First-principles data

tetragonal Sc₃Mg₃In₂ (space group P4/mmm, No. 123), non-spin-polarized | r2SCAN+rVV10 | ρ_calc: 4.05 g/cm3 | cohesive energy: 3.18 eV per atom | DOS(EF): 0.783 per eV per atom
tetragonal MgNi₄As₂ (space group P4₂/mnm, No. 136) | r2SCAN | ρ_calc: 7.30 g/cm3 | formation energy with respect to competing phases: 11 meV/atom | cohesive energy: 4.05 eV per atom | DOS(EF): 0.50 per eV per atom